First-principles data

Within HSE06, a (110) slab of K2NaIrH6 in Fm-3m, #225 (11.3 Å slab) is found to have a surface energy of 0.44 J m⁻².

Within r²SCAN, a (100) slab of CaPd4Bi2 in P42/mnm, #136 (4.0 Å slab) is found to have a surface energy of 0.98 J m⁻².

A (100) slab of LuCoH3 in Cmcm, #63 (7.1 Å slab) was studied in MACE-MPA-0 (machine-learned potential), where its surface energy equals 1.25 J m⁻².

Within HSE12s, the (110) surface of CoPd3 in P4/mmm (3.8 Å film) (remark: doubtful: it includes the strain energy of another functional's geometry) is found to have a surface energy of 1.48 J m⁻².